| crystal | case | functional | remark | diffusion energy barrier [eV] |
|---|---|---|---|---|
| excess fluorine atom in a-Ta75Si25 | in one cell, highest saddle point of the easiest endless diffusion path, with Ta neighbours at 2.14, 2.17, 2.29 and 2.31 Å, ZPE neglected | PBEsol on rescaled r²SCAN geometries | not checked against measurements; a most stable site has a host atom moved to another place, and a lower one may have been missed; for H in metallic glasses such barriers are mostly above the measured ones; a learned potential made the glass | 1.47 |
| an extra Ar atom in amorphous TiN | mean over cells, without zero-point energy | DFT (r2SCAN) | not checked against measurements; the glass itself settled at a site, which makes this unsure; a most stable site has a host atom moved to another place, and a lower one may have been missed; leaves out a cell with no converged saddle; for H in metallic glasses such barriers are mostly above the measured ones; a learned potential made the glass | 5.33 |
| an extra C atom in amorphous Ti47N33O20 | mean over cells, without zero-point energy | RPBE on rescaled r²SCAN geometries | not checked against measurements; a site's energy may be too low, if the glass itself settled; a most stable site has a host atom moved to another place, and a lower one may have been missed; an unconverged hop may be higher; the chain of hops may not join up in DFT; for H in metallic glasses such barriers are mostly above the measured ones; a learned potential made the glass | 4.11 |
| an extra B atom in amorphous WN | in one cell, at the highest saddle of the easiest endless path, with nearby atoms N 1.46, W 2.07, W 2.15, W 2.39 Å away, without zero-point energy | PBEsol on rescaled r²SCAN geometries | not checked against measurements; a most stable site has a host atom moved to another place, and a lower one may have been missed; an unconverged hop may be higher; for H in metallic glasses such barriers are mostly above the measured ones; a learned potential made the glass | 3.55 |
| excess nitrogen atom in a-Ru72B28 | one supercell, at the highest saddle point of the lowest-barrier percolating path, neighbors B 1.57, Ru 2.01, Ru 2.01, Ru 2.02, Ru 2.04, Ru 2.49 Å, no zero-point energy | PBEsol on rescaled r²SCAN geometries | not checked against measurements; a most stable site has a host atom moved to another place, and a lower one may have been missed; an unconverged hop may be higher; for H in metallic glasses such barriers are mostly above the measured ones; a learned potential made the glass | 1.55 |
| excess argon atom in a-MoN | not ZPE-corrected, mean across cells | RPBE on rescaled r²SCAN geometries | not checked against measurements; the glass itself settled at a site, which makes this unsure; a saddle's energy may be too low, if the glass itself settled; a most stable site has a host atom moved to another place, and a lower one may have been missed; leaves out a cell with no converged saddle; for H in metallic glasses such barriers are mostly above the measured ones; a learned potential made the glass | 4.66 |
| an extra Ar atom in amorphous Ti37Al27C36 | in one cell, at the highest saddle of the easiest endless path, with nearby atoms Ti 2.30, C 2.48, Al 2.56, Ti 2.63 Å away, without zero-point energy | RPBE on rescaled r²SCAN geometries | not checked against measurements; a site's energy may be too low, if the glass itself settled; a saddle's energy may be too low, if the glass itself settled; a most stable site has a host atom moved to another place, and a lower one may have been missed; an unconverged hop may be higher; for H in metallic glasses such barriers are mostly above the measured ones; a learned potential made the glass | 3.01 |
| an extra Br atom in amorphous TiSi | in one cell, at the highest saddle of the easiest endless path, with nearby atoms Ti 2.42, Ti 2.52, Ti 2.55, Si 2.56, Ti 2.56, Si 2.77, Ti 2.77 Å away, without zero-point energy | PBEsol on rescaled r²SCAN geometries | not checked against measurements; a site's energy may be too low, if the glass itself settled; a most stable site has a host atom moved to another place, and a lower one may have been missed; an unconverged hop may be higher; the chain of hops may not join up in DFT; for H in metallic glasses such barriers are mostly above the measured ones; a learned potential made the glass | 2.66 |
| excess fluorine atom in a-Ta4N | in one cell, highest saddle point of the easiest endless diffusion path, with Ta neighbours at 2.15, 2.17, 2.23 and 2.30 Å, ZPE neglected | DFT (r2SCAN) | not checked against measurements; a most stable site has a host atom moved to another place, and a lower one may have been missed; for H in metallic glasses such barriers are mostly above the measured ones; a learned potential made the glass | 1.81 |
| excess oxygen atom in a-Mo2C | not ZPE-corrected, mean across cells | PBEsol on rescaled r²SCAN geometries | not checked against measurements; a most stable site has a host atom moved to another place, and a lower one may have been missed; for H in metallic glasses such barriers are mostly above the measured ones; a learned potential made the glass | 2.47 |
| an extra S atom in amorphous W2N | mean over cells, without zero-point energy | PBEsol on rescaled r²SCAN geometries | not checked against measurements; a site's energy may be too low, if the glass itself settled; the glass itself settled at a saddle, which makes this unsure; a cell of the glass isn't fully settled; the settled glass's own saddles weren't calculated, which makes the barrier unsure; a most stable site has a host atom moved to another place, and a lower one may have been missed; an unconverged hop may be higher; leaves out a cell with no converged saddle; for H in metallic glasses such barriers are mostly above the measured ones; a learned potential made the glass | 3.65 |
| excess boron atom in a-TiN | not ZPE-corrected, mean across cells | RPBE on rescaled r²SCAN geometries | not checked against measurements; the glass itself settled at a site, which makes this unsure; a most stable site has a host atom moved to another place, and a lower one may have been missed; an unconverged hop may be higher; for H in metallic glasses such barriers are mostly above the measured ones; a learned potential made the glass | 2.32 |
| an extra F atom in amorphous Ir45Ta55 | mean over cells, without zero-point energy | PBEsol on rescaled r²SCAN geometries | not checked against measurements; a site's energy may be too low, if the glass itself settled; a most stable site has a host atom moved to another place, and a lower one may have been missed; the search's rougher settings may have chosen the wrong site or path; an unconverged hop may be higher; for H in metallic glasses such barriers are mostly above the measured ones; a learned potential made the glass | 2.36 |
| an extra O atom in amorphous Ti42C17N41 | in one cell, at the highest saddle of the easiest endless path, with nearby atoms Ti 1.85, Ti 2.02, Ti 2.12 Å away, without zero-point energy | PBEsol on rescaled r²SCAN geometries | not checked against measurements; a most stable site has a host atom moved to another place, and a lower one may have been missed; an unconverged hop may be higher; for H in metallic glasses such barriers are mostly above the measured ones; a learned potential made the glass | 3.99 |
| an extra Ar atom in amorphous Ti35Al15N50 | in one cell, at the highest saddle of the easiest endless path, with nearby atoms Ti 2.41, Ti 2.49, Ti 2.60, N 2.64, N 2.66, Ti 2.66, N 2.72, N 2.76, Ti 2.84 Å away, without zero-point energy | DFT (r2SCAN) | not checked against measurements; the glass itself settled at a site, which makes this unsure; a most stable site has a host atom moved to another place, and a lower one may have been missed; an unconverged hop may be higher; for H in metallic glasses such barriers are mostly above the measured ones; a learned potential made the glass | 4.88 |
| excess fluorine atom in a-Ta50N32O18 | not ZPE-corrected, mean across cells | RPBE on rescaled r²SCAN geometries | not checked against measurements; a site's energy may be too low, if the glass itself settled; a cell of the glass isn't fully settled; the settled glass's own saddles weren't calculated, which makes the barrier unsure; a most stable site has a host atom moved to another place, and a lower one may have been missed; for H in metallic glasses such barriers are mostly above the measured ones; a learned potential made the glass | 2.85 |